With DFT-r2SCAN, we obtain for Ge3 Mn5 (P6$_3$/mcm) a mean onsite force constant of the manganese atoms of 128 N/m and a mean onsite force constant of the germanium atoms of 161 N/m.